Q: What does DFT-r2SCAN give for a Ga atom (bonded to 5 O; 3.88 Å from the defect) at an O vacancy (charge +2; the missing O was bonded to 3 Ga; nearest metals Ga at 1.8 Å, Ga at 2.0 Å, Ga at 2.4 Å, Ga at 3.2 Å and Ga at 3.2 Å) in a-GaZnO (Ga:Zn = 5:1) (remark: such values missed their lab check; a learned potential made the glass)?
A: The nuclear quadrupole coupling constant C_Q of ⁷¹Ga is -10.6 MHz and the electric field gradient asymmetry parameter is 0.71.

Task: estimate the HSE06 on r2SCAN geometries result for a Ga atom (bonded to 5 O; to 4 O without the defect; 3.89 Å from the defect) at an O vacancy (charge +2; the missing O was bonded to 3 Ga; nearest metals Ga at 2.4 Å, Ga at 2.7 Å, Ga at 2.8 Å, Ga at 3.0 Å and Ga at 3.0 Å) in amorphous-phase Ga2O3 (remark: such values missed their lab check; a learned potential made the glass).
Answer: nuclear quadrupole coupling constant C_Q of ⁷¹Ga 14.9 MHz

Task: estimate the HSE06 on r2SCAN geometries result for a Ga atom (bonded to 4 O at 1.79 to 1.98 Å) in a-GaZnO (Ga:Zn = 1:1) (defect-free, quenched sample 5) (remark: such values missed their lab check; a learned potential made the glass).
Answer: nuclear quadrupole coupling constant C_Q of ⁷¹Ga -26.7 MHz

Task: estimate the LAK on r2SCAN geometries result for a Ga atom (bonded to 4 O; 3.08 Å from the defect) at interstitial H (charge -1; as H on metal; nearest metals Ga at 1.6 Å, Ga at 2.7 Å, Zn at 3.0 Å, Zn at 3.0 Å and Ga at 3.1 Å) in a-GaZnO (Ga:Zn = 2:1) (remark: such values missed their lab check; a learned potential made the glass; usually not the lowest form at this charge).
Answer: nuclear quadrupole coupling constant C_Q of ⁷¹Ga -19.8 MHz

Task: estimate the HSE06 on r2SCAN geometries result for a Ga atom (bonded to 5 O; 3.60 Å from the defect) at an O vacancy holding one H (charge -1; as H on metal; the missing O was bonded to 3 Ga; nearest metals Ga at 1.6 Å, Ga at 1.8 Å, Ga at 2.5 Å, Ga at 3.4 Å and Ga at 3.6 Å) in a-InGaO (In:Ga = 1:5) (remark: such values missed their lab check; a learned potential made the glass; metals trap two of the electrons, and in HSE06 such forms are almost never as stable as charge +1).
Answer: nuclear quadrupole coupling constant C_Q of ⁷¹Ga -17.3 MHz

Q: What does HSE06 on r2SCAN geometries give for a Ga atom (bonded to 4 O; to 6 O without the defect; 2.24 Å from the defect) at an O vacancy (charge +2; the missing O was bonded to 2 In and 1 Ga; nearest metals In at 2.1 Å, Ga at 2.2 Å, In at 2.5 Å, In at 2.9 Å and In at 3.1 Å) in a-InGaO (In:Ga = 1:2) (remark: such values missed their lab check; a learned potential made the glass; includes a lasting rearrangement of the glass)?
A: The nuclear quadrupole coupling constant C_Q of ⁷¹Ga is 17.8 MHz.

Task: estimate the HSE06 on r2SCAN geometries result for a Ga atom (bonded to 5 O; 2.49 Å from the defect) at interstitial H (charge -1; as a hydroxyl; nearest metals Ga at 2.5 Å, Zn at 2.7 Å, In at 2.7 Å, Ga at 3.0 Å and In at 3.0 Å) in In-Ga-Zn oxide (amorphous, 1:4:1 metal atomic ratio) (remark: such values missed their lab check; a learned potential made the glass; it may ionize in a larger cell; metals trap two of the electrons, and in HSE06 such forms are almost never as stable as charge +1; includes a lasting rearrangement of the glass).
Answer: nuclear quadrupole coupling constant C_Q of ⁷¹Ga 15.3 MHz

Task: estimate the DFT-r2SCAN result for a Ga atom (bonded to 4 O; 3.26 Å from the defect) at an O vacancy holding two H (charge 0; as two H on metals; the missing O was bonded to 2 In, 1 Ga and 1 Zn; nearest metals Zn at 1.7 Å, Ga at 2.0 Å, In at 2.8 Å, In at 2.8 Å and In at 3.2 Å) in In-Ga-Zn oxide (amorphous, 3:2:1 metal atomic ratio) (remark: such values missed their lab check; a learned potential made the glass; includes a lasting rearrangement of the glass).
Answer: nuclear quadrupole coupling constant C_Q of ⁷¹Ga -19.4 MHz and electric field gradient asymmetry parameter 0.54